Calculated properties

At the r2SCAN+rVV10 level, the reaction Pt(MeCp)Me3 → Pt(MeCp)Me2* + Me* (dissociative adsorption) on 0.25 ML O(hcp)/Ru(0001) in the (2×2) phase (slab model with a 1.01 nm² lateral cell) shows a Bader atomic charge Q(Ru) of the reacting atom in the transition-state structure of 0.21 e, a Bader atomic charge Q(Pt) of the reacting atom in the transition-state structure of 0.52 e and a Bader atomic charge Q(C) of the reacting atom in the transition-state structure of -0.41 e.